forsterite (dimagnesium silicate) in Pnma, Mg 2p core level, reference: magnesium, in space group 194 by r2SCAN => binding energy with respect to the top of the valence band 48.04 eV, shift in binding energy -1.46 eV, core-level binding energy shift due to initial-state effects -4.08 eV, core-level shift due to final-state effects 2.62 eV
hafnium zirconate in P4̄m2, Zr 3d core level, reference: zirconium, in space group 194 by r2SCAN => binding energy with respect to the top of the valence band 179.49 eV, shift in binding energy 0.69 eV, core-level binding energy shift due to initial-state effects -1.40 eV, core-level shift due to final-state effects 2.10 eV
monoclinic BaBiO3 in C2/m, O 1s core level, reference: IrO2, in space group 136 by r2SCAN => binding energy with respect to the top of the valence band 528.46 eV, shift in binding energy -1.54 eV, core-level binding energy shift due to initial-state effects -2.15 eV, core-level shift due to final-state effects 0.61 eV
cubic pyrochlore calcium pyroniobate, Nb 3d core level, reference: niobium, in space group 229 by r2SCAN => binding energy with respect to the top of the valence band 206.04 eV, shift in binding energy 3.74 eV, core-level binding energy shift due to initial-state effects 2.11 eV, core-level shift due to final-state effects 1.63 eV